Compound, Symmetry, Case, Method, Remark, Result
(100) HfTiN surface, Cmmm, film thickness 10.4 Å, DFT-PBEsol, -, electronic DOS in a window of about ±0.2 eV centered on the Fermi energy 0.667 states/eV per atom
CdSnGe2Te2, R3m, "nanosheet, thickness of 2 layers", DFT (LDA), -, electronic DOS in a window of about ±0.2 eV centered on the Fermi energy 0.348 states/eV per atom
TaNbN2, P-6m2, -, DFT-PBEsol, -, electronic DOS in a window of about ±0.2 eV centered on the Fermi energy 0.077 states/eV per atom; polycrystalline shear modulus in the Voigt-Reuss-Hill approximation 243.8 GPa; polycrystalline Young's modulus (Hill) 594.3 GPa; C11 642.0 GPa; C12 219.9 GPa; C13 155.3 GPa
TiNiSi4, R-3m, "(11-20) surface, 9.1 Å film", DFT-PBEsol, -, electronic DOS in a window of about ±0.2 eV centered on the Fermi energy 0.424 states/eV per atom
V2NbTa2C5, Immm, -, revPBE, -, electronic DOS in a window of about ±0.2 eV centered on the Fermi energy 0.440 states/eV per atom
AgIn, -, "(100)-oriented slab, about 7 Å thick, orientation given in the ordered crystal's axes, with aluminum in place of the outermost indium", WC, doubtful, electronic DOS in a window of about ±0.2 eV centered on the Fermi energy 0.338 states/eV per atom
HfNbN2, C2/m, -, DFT-PBE, -, electronic DOS in a window of about ±0.2 eV centered on the Fermi energy 0.344 states/eV per atom
ScSb, -, "(001) film, about 12 Å thick, with Gd for the outermost Sc", DFT-PBE, -, electronic DOS in a window of about ±0.2 eV centered on the Fermi energy 0.199 states/eV per atom; spin polarization ratio near the Fermi energy 4.96 %; maximum local spin moment 6.785 Bohr magnetons
(010) Ti2NbN3 surface, Immm, film thickness 4.3 Å, DFT-PBE, -, electronic DOS in a window of about ±0.2 eV centered on the Fermi energy 0.596 states/eV per atom
CdSnAs2, R-3m, -, DFT (LDA), -, electronic DOS in a window of about ±0.2 eV centered on the Fermi energy 0.573 states/eV per atom; average band velocity magnitude at E_F 7.545 10⁵ m/s
(11-20) VTaC2 surface, R-3m, film thickness 7.7 Å, DFT-r2SCAN, -, electronic DOS in a window of about ±0.2 eV centered on the Fermi energy 0.552 states/eV per atom
Ru2PtNi2Al5, P4/mmm, -, r2SCAN+rVV10, -, electronic DOS in a window of about ±0.2 eV centered on the Fermi energy 0.393 states/eV per atom
(100) LaSbTe surface, P4/nmm, film thickness 11.1 Å, DFT-PBEsol, doubtful, electronic DOS in a window of about ±0.2 eV centered on the Fermi energy 0.493 states/eV per atom
Al2Cu, P-3m1, "(11-20) surface, 4.3 Å film", DFT-r2SCAN, doubtful, electronic DOS in a window of about ±0.2 eV centered on the Fermi energy 0.324 states/eV per atom
PtZnSn2, P-3m1, "(10-10) surface, 15.2 Å film", DFT-PBEsol, -, electronic DOS in a window of about ±0.2 eV centered on the Fermi energy 0.422 states/eV per atom
(110) bcc Ta surface, -, film thickness 18.6 Å, DFT (LDA), -, electronic DOS in a window of about ±0.2 eV centered on the Fermi energy 1.298 states/eV per atom
(100) Cs2NF surface, Imm2, film thickness 3.7 Å, DFT-PBEsol, doubtful, electronic DOS in a window of about ±0.2 eV centered on the Fermi energy 0.362 states/eV per atom
(010) ZrTiC2 surface, Pmmn, film thickness 7.2 Å, DFT (LDA), -, electronic DOS in a window of about ±0.2 eV centered on the Fermi energy 0.331 states/eV per atom
NiAs-type MoN, P63/mmc, "(10-10) surface, 10.0 Å film", DFT-PBEsol, -, electronic DOS in a window of about ±0.2 eV centered on the Fermi energy 0.743 states/eV per atom
(0001) corundum-type Ti2O3 surface, -, film thickness 7.0 Å, DFT-r2SCAN, -, electronic DOS in a window of about ±0.2 eV centered on the Fermi energy 1.252 states/eV per atom
WMo2C3, P-6m2, -, r2SCAN+SOC, -, electronic DOS in a window of about ±0.2 eV centered on the Fermi energy 0.178 states/eV per atom
SrNiO2, Cmcm, "(001) surface, 5.6 Å film", DFT (LDA), -, electronic DOS in a window of about ±0.2 eV centered on the Fermi energy 0.807 states/eV per atom; spin polarization ratio near the Fermi energy -99.28 %; maximum local spin moment 0.662 Bohr magnetons
(110) LiBi surface, P4/mmm, film thickness 4.7 Å, DFT-PBEsol, doubtful, electronic DOS in a window of about ±0.2 eV centered on the Fermi energy 0.425 states/eV per atom
(110) ScVSi4 surface, F222, film thickness 6.2 Å, DFT-PBE, -, electronic DOS in a window of about ±0.2 eV centered on the Fermi energy 0.688 states/eV per atom
(001) pyrite-type CuS2 surface, -, film thickness 11.6 Å, DFT-PBE, -, electronic DOS in a window of about ±0.2 eV centered on the Fermi energy 0.481 states/eV per atom
Cr, Im-3m, "(111) surface, 4.9 Å film", WC, -, electronic DOS in a window of about ±0.2 eV centered on the Fermi energy 1.325 states/eV per atom
(111) fluorite-type CoSi2 surface, Fm-3m, film thickness 12.3 Å, RPBE, -, electronic DOS in a window of about ±0.2 eV centered on the Fermi energy 0.517 states/eV per atom
(110) L10 NiZn surface, -, film thickness 3.8 Å, vdW-DF2, doubtful, electronic DOS in a window of about ±0.2 eV centered on the Fermi energy 0.508 states/eV per atom
(100) Ti5C2N3 surface, C2/m, film thickness 13.1 Å, DFT-PBE, -, electronic DOS in a window of about ±0.2 eV centered on the Fermi energy 0.456 states/eV per atom
(100) LaNi2P2 surface, I4/mmm, film thickness 7.9 Å, DFT-r2SCAN, -, electronic DOS in a window of about ±0.2 eV centered on the Fermi energy 0.693 states/eV per atom
(110) TiWNi2 surface, P4/mmm, film thickness 5.6 Å, DFT-PBE, -, electronic DOS in a window of about ±0.2 eV centered on the Fermi energy 1.103 states/eV per atom; spin polarization ratio near the Fermi energy 1.24 %; maximum local spin moment 0.561 Bohr magnetons
(001) CoAl2 surface, I4/mmm, film thickness 4.1 Å, DFT-PBEsol, -, electronic DOS in a window of about ±0.2 eV centered on the Fermi energy 1.282 states/eV per atom